DFT results

Compound & Space group & Method & Remark & Result & measured \\
\hline
α-Sn & - & r²SCAN+D3 & the same as without the splitting, since it has no polar mode & top Γ-point phonon frequency ν_max with the long-range dipole-dipole (LO-TO) correction 192 1/cm & zone-centre LO phonon 6 THz (α, 90 K, inelastic neutron scattering) \\
inverse spinel Fe2NiO4 & Imma & PBEsol+U, on the crystal relaxed again in that, with a U of 3.5 eV on Fe and 6.2 eV on Ni & - & top Γ-point phonon frequency ν_max with the long-range dipole-dipole (LO-TO) correction 677 1/cm & - \\
Al2MgO4 spinel & Fd-3m & HSEsol & - & top Γ-point phonon frequency ν_max with the long-range dipole-dipole (LO-TO) correction 869 1/cm & - \\
rock-salt SrS & Fm-3m & DFT-PBEsol & - & top Γ-point phonon frequency ν_max with the long-range dipole-dipole (LO-TO) correction 284 1/cm; LO phonon frequency at Γ 284 1/cm & zone-centre LO phonon 284 cm⁻¹ (NaCl type) \\
tetragonal BiOBr & P4/nmm & B3LYP & it relaxed far from the starting structure & top Γ-point phonon frequency ν_max with the long-range dipole-dipole (LO-TO) correction 519 1/cm & - \\
cubic BAs & F-43m & DFT-r2SCAN & - & top Γ-point phonon frequency ν_max with the long-range dipole-dipole (LO-TO) correction 700 1/cm; LO phonon frequency at Γ 700 1/cm & zone-centre LO phonon 714 cm⁻¹ (zinc blende, Raman scattering) \\
rock-salt YbS & Fm-3m & DFT-PBE & the same as without the splitting, since it is a metal in PBE & top Γ-point phonon frequency ν_max with the long-range dipole-dipole (LO-TO) correction 215 1/cm & zone-centre LO phonon 272 cm⁻¹ (300 K) \\
rocksalt LaS & - & DFT-PBE & the same as without the splitting, since it is a metal in PBE & top Γ-point phonon frequency ν_max with the long-range dipole-dipole (LO-TO) correction 252 1/cm & - \\
CdSiP2 chalcopyrite & - & PBE0 & - & top Γ-point phonon frequency ν_max with the long-range dipole-dipole (LO-TO) correction 518 1/cm & - \\
xenotime HoPO4 & - & PBEsol, harmonic, on the crystal relaxed again in that & - & top Γ-point phonon frequency ν_max with the long-range dipole-dipole (LO-TO) correction 1164 1/cm & - \\
C & Fd-3m & PET-OMat, harmonic, on a structure that the potential relaxed and DFT didn't & the same as without the splitting, since it has no polar mode & top Γ-point phonon frequency ν_max with the long-range dipole-dipole (LO-TO) correction 1245 1/cm & zone-centre LO phonon 1332 cm⁻¹ (diamond) \\
Ta3N5 & Cmcm & r²SCAN, harmonic & - & top Γ-point phonon frequency ν_max with the long-range dipole-dipole (LO-TO) correction 954 1/cm & - \\
Ba3V2O8 & R-3m & PBE+D3 & - & top Γ-point phonon frequency ν_max with the long-range dipole-dipole (LO-TO) correction 911 1/cm & - \\
CrSc3O6 & R-3 & r²SCAN+U & with HSE06's ε∞ & top Γ-point phonon frequency ν_max with the long-range dipole-dipole (LO-TO) correction 756 1/cm & - \\
orthorhombic YFeO3 & Pnma & RPBE & - & top Γ-point phonon frequency ν_max with the long-range dipole-dipole (LO-TO) correction 543 1/cm & - \\
zincblende CdTe & - & DFT-PBE & - & top Γ-point phonon frequency ν_max with the long-range dipole-dipole (LO-TO) correction 154 1/cm; LO phonon frequency at Γ 154 1/cm & zone-centre LO phonon 21.1 meV (bulk, approximate) \\
Be & P63/mmc & r²SCAN, harmonic & the same as without the splitting, since it has no polar mode & top Γ-point phonon frequency ν_max with the long-range dipole-dipole (LO-TO) correction 709 1/cm & - \\
corundum-type Ta2Mg4O9 & - & DFT-r2SCAN & - & top Γ-point phonon frequency ν_max with the long-range dipole-dipole (LO-TO) correction 818 1/cm & - \\
Sn4As3 & R-3m & BLYP & the same as without the splitting, since it is a metal in BLYP & top Γ-point phonon frequency ν_max with the long-range dipole-dipole (LO-TO) correction 158 1/cm & - \\
beta-Nb3Br8 & - & BLYP & it relaxed far from the starting structure & top Γ-point phonon frequency ν_max with the long-range dipole-dipole (LO-TO) correction 278 1/cm & - \\
rocksalt InTe & - & DFT-HSE06 & the same as without the splitting, since it is a metal in HSE06 & top Γ-point phonon frequency ν_max with the long-range dipole-dipole (LO-TO) correction 79.3 1/cm & - \\
spinel Cr2CdO4 & Fd-3m & r²SCAN+U, harmonic & with Born charges and ε∞ in PBEsol+U & top Γ-point phonon frequency ν_max with the long-range dipole-dipole (LO-TO) correction 692 1/cm & - \\
WAg2O4 & Pnn2 & revPBE & - & top Γ-point phonon frequency ν_max with the long-range dipole-dipole (LO-TO) correction 864 1/cm & - \\
sanmartinite (WZnO4) & - & revPBE+D3 & - & top Γ-point phonon frequency ν_max with the long-range dipole-dipole (LO-TO) correction 876 1/cm & - \\